Calculated properties

Compound & Space group & System & Functional & Remark & Work function [eV] \\
\hline
Co6Ga5Al & Cmmm & (010) surface, 18.1 Å film & HSE06 & - & 4.79 \\
Ag$_{9}$Cu & No. 123 & (110) facet, 8.1 Å film & PBEsol & - & 4.43 \\
tungsten diselenide & - & substitutional tantalum on the tungsten site (TaW) in a sheet, 1 in 12 & PBEsol & - & 5.31 \\
Na$_{2}$Fe$_{2}$OSe$_{2}$ & No. 139 & (100) facet, 10.0 Å film & PBEsol & - & 3.60 \\
In2Te & C2/m & (010) surface, 10.9 Å film & r2SCAN & - & 4.22 \\
CaLaZnIn & No. 216 & (110) facet, 10.7 Å film & vdW-DF3-opt1 & - & 3.50 \\
CuI & - & neutral I-on-Cu antisite in a sheet, 36-atom cell & PBEsol & doubtful: a label or description may not fit the structure that was computed & 4.80 \\
TiCrAlC & P-6m2 & (11-20) surface, 7.3 Å film & HSE06 & doubtful & 3.53 \\
Au4Ag3In2 & C2/m & (001) surface, 8.4 Å film & PBEsol+D3 & - & 4.47 \\
CaNi$_{2}$Cu$_{4}$ & No. 139 & (100) facet, 9.3 Å film & PBEsol & - & 4.28 \\
Fe$_{2}$Ir & No. 63 & (001) facet, 6.0 Å film & r2SCAN & not the ground state; doubtful & 4.99 \\
WMoSiGe$_{3}$ & No. 8 & (010) facet, 6.5 Å film & r2SCAN & - & 4.84 \\
Zr$_{2}$ZnAl & No. 38 & (010) facet, 5.0 Å film & LDA & - & 3.59 \\
ZrAsS & No. 71 & (100) facet, 3.6 Å film & LDA & - & 4.23 \\
SrCa$_{2}$Au & No. 62 & (010) facet, 5.0 Å film & PBEsol & - & 2.60 \\
V$_{4}$GeSiN$_{2}$ & No. 187 & (11$\bar{2}$0) facet, 7.3 Å film & r²SCAN+D3(BJ)-ATM+SOC & - & 4.16 \\
VMo2CrN4 & P3m1 & (11-20) surface, 5.5 Å film & r²SCAN+rVV10 & - & 4.16 \\
PdCu2Sn2 & P-6m2 & (11-20) surface, 4.4 Å film & SOGGA & - & 4.55 \\
SnGeTe3 & Ima2 & (010) surface, 12.6 Å film & r2SCAN & doubtful & 4.60 \\
ZrCo$_{4}$Ge$_{6}$ & No. 121 & (001) facet, 4.3 Å film & r2SCAN & - & 5.06 \\
TiCo2NiSi2 & P21/m & (010) surface, 7.3 Å film & mBEEF & - & 4.67 \\
Ti$_{2}$Sn & No. 62 & (001) facet, 17.1 Å film & PBEsol & - & 3.46 \\
TaMo$_{2}$CN$_{2}$ & No. 187 & (11$\bar{2}$0) facet, 4.3 Å film & optB88-vdW & - & 4.47 \\
SrMg$_{2}$InSn & No. 107 & (100) facet, 4.7 Å film & HSE06 & - & 3.43 \\